| Compound | Space group | Case | Theory | Remark | Result | measured |
|---|---|---|---|---|---|---|
| Hg2Zn2TeSe3 | C2 | - | r2SCAN's bands fitted to HSE06's (with spin-orbit coupling) | - | energy gap Eg of the band structure used, at the HSE06+SOC level 0.81 eV | - |
| Pm6CdIn5 | Immm | - | DFT-r2SCAN | - | bulk elastic modulus 58 GPa | - |
| Hf3GeO8 | I-42m | - | r2SCAN+rVV10 | - | shear elastic modulus 61 GPa; Young's modulus 167 GPa | - |
| HfGe2O6 | C2/c | - | DFT-HSE06 | without LO-TO splitting | ω_max(Γ) 991 1/cm | - |
| CaAl2Se2S2 | R-3m | - | r2SCAN+rVV10 | - | magnetization M 0.00 μB per atom | - |
| Y3Cu2Ga | P-3m1 | - | DFT-r2SCAN | - | density 5.95 g/cm^3; energy above the lowest-energy combination of other phases 42 meV atom⁻¹; E_coh 4.21 eV per atom; DOS at the Fermi level 0.54 per eV per atom | - |
| Pt2Te3 (0001) surface | R-3m | - | DFT (LDA) | - | surface formation energy 0.25 J m⁻² | - |
| HfPd2Cd | Fm-3m | - | DFT-r2SCAN | - | heat of formation -0.63 eV per atom | - |
| Zr2ZnIn3 | I-4m2 | - | r2SCAN+rVV10 | - | shear elastic modulus 59 GPa; Young's modulus 147 GPa | - |
| SrMnF4 | I41/a | - | r2SCAN+U | - | density 4.12 g/cm^3; energy above the lowest-energy combination of other phases 30 meV atom⁻¹ | - |
| Cd3BeS4 | I-42m | - | DFT-HSE06 | - | theoretical direct band gap 2.71 eV | - |
| Er2Ni12As7 | P-6 | - | DFT-r2SCAN | - | density 9.21 g/cm^3; energy above the lowest-energy combination of other phases -12 meV atom⁻¹; DOS at the Fermi level 0.52 per eV per atom | - |
| W3P | I-42m | - | DFT-r2SCAN | - | density 16.63 g/cm^3; energy above the lowest-energy combination of other phases 104 meV atom⁻¹; E_coh 6.93 eV per atom; DOS at the Fermi level 0.57 per eV per atom | - |
| calcium lanthanum sulfide (100) surface | I-42d | - | r2SCAN+rVV10 | may be polar | surface formation energy 1.18 J m⁻² | - |
| 2H-silicon carbide | - | - | DFT-HSE06 | - | heat of formation -0.27 eV per atom | SiC (β, cubic, F-43m): formation enthalpy -65.3 kJ/mol (298 K) |
| silicon monoselenide | Pnma | - | r2SCAN+D4 | - | shear elastic modulus 18 GPa; Young's modulus 44 GPa | - |
| CaAg6Ge2 | P4/mmm | (111) surface | r2SCAN+rVV10 | perhaps lowered by a distortion | surface formation energy 1.09 J m⁻² | - |
| LaRhPdGe2 | P4/nmm | - | r2SCAN with the coupling to phonons | - | electronic heat capacity coefficient γel (r2SCAN functional) 12.33 mJ/(mol K²) | - |
| wurtzite CdS | P63mc | temperature: 300 | DFT-HSE06 | - | κL,c (300 K, BTE, HSE06) 17.77 W/(m K) | thermal conductivity 20 W/(m K) (along c, 300 K) |
| 1T-TiTe2 | P-3m1 | - | r2SCAN, from the optical spectrum | - | Drude plasma energy ħω_p 3.00 eV | - |
| Ta2MnAl3 | P63/mmc | - | Meep, on r2SCAN | - | polarization extinction ratio (PER) of the wire grid at 365 nm 31.5 dB; transmission of the wire grid at 365 nm 65 % | - |
| Ag2MgSnS4 | P-42m | - | DFT-HSE06 | - | Nv*K* for holes (HSE06) 1.5; HSE06 hole effective mass along the lightest direction 1.10 m₀; HSE06 hole effective mass along the heaviest direction 1.26 m₀; smallest HSE06 direct gap between the top two valence bands near the band edge 0.03 eV; assured hole Fermi surface complexity factor (HSE06) 1.5; assured HSE06 hole DOS effective mass 1.58 m₀ | - |
| Sn2O(PO4)2 | C2/m | - | DFT-r2SCAN | - | density 4.58 g/cm^3; energy above the lowest-energy combination of other phases 13 meV atom⁻¹; E_coh 5.13 eV per atom | - |
| Pd4As3Se5 | R3 | - | r2SCAN+rVV10, with independent particles | - | Im(ñ) of the film at 248 nm 1.90; film refractive index at 248 nm 1.67 | - |
| MgAl10O16 | R3m | - | DFT-r2SCAN | - | lattice contribution to the thermal conductivity along a at 300 K (Boltzmann transport, r2SCAN functional) 26.06 W/(m K); κ_lat,b (300 K, BTE, r2SCAN) 26.06 W/(m K); lattice thermal conductivity along the c axis at 300 K (BTE, r2SCAN) 25.17 W/(m K); phonon MFP at 50% of cumulative κL at 300 K from the Boltzmann transport equation with r2SCAN 99.9 nm; r2SCAN-BTE orientationally averaged lattice thermal conductivity at 300 K in the isotopically pure limit 25.83 W/(m K); Γ_4ph/Γ_total of heat-carrying phonons at 300 K (r2SCAN, BTE) 2.2 % | - |
| Ga2AlN3 | Imm2 | - | AMSET without the carriers' screening of phonons (r2SCAN's bands fitted to HSE06's, with spin-orbit coupling) | - | ratio of POP to total scattering rate for holes in the pristine crystal at T = 600 K 89 %; AMSET peak σS² along the most favorable axis divided by σS² along the least favorable axis at equal p-type doping and 600 K 1.3; AMSET best-axis power factor S²σ at optimal hole doping at 600 K 20.9 μW/(cm K²); hole conductivity σp from AMSET (10¹⁹ holes/cm³, 600 K) 14 S/cm; μp from AMSET at 600 K and 10¹⁹ holes/cm³ 9 cm2/V·s | - |
| Li3Cd2In3 | R3m | - | DFT-r2SCAN | - | bulk elastic modulus 41 GPa | - |
| Mn2Pd5Zn | Cmmm | (110) surface | DFT-r2SCAN | - | WF 4.40 eV | - |
| Cd3TeSe2 | Fdd2 | - | G₀W₀@r2SCAN, with spin-orbit coupling where it matters, averaged at 300 K, over all directions | - | average electron effective mass (G0W0) 0.113 m₀ | - |
| Zn2ScSbO6 | R3 | - | r2SCANh | - | heat of formation -2.17 eV per atom | - |
| chalcopyrite MgSiP2 | I-42d | (110) surface | DFT-r2SCAN | - | ionization potential 5.64 eV | - |
| Ti2NbBi | P4/mmm | - | the Boltzmann equation for a metal (r2SCAN, scaled by Ziman's formula, with PBEsol's spin-orbit correction) | - | resistivity due to phonon scattering at 77 K, calculated with Ziman's formula 4.54 uOhm cm | - |